Calculated properties

Compound; Symmetry; Case; Method; Calculated E_g [eV]
SiMnSe4; C2/m; +1% (100) biaxial strain; HSE12s; 0.00